At the LDA against the same structure level, AlAsO4 (Cmmm, #65) (compare: structure) shows an E − E_ref (LDA, ref: lower-energy structure in the trial report) of -101 meV/atom.
According to LDA against the same structure, ThNi2Si2 (I4/mmm, #139) (compare: structure) has an E − E_ref (LDA, ref: lower-energy structure in the trial report) of 23 meV/atom.
At the LDA against the same structure level, NaZnP (P4/nmm, #129) (compare: structure) shows an E − E_ref (LDA, ref: lower-energy structure in the trial report) of 4 meV/atom.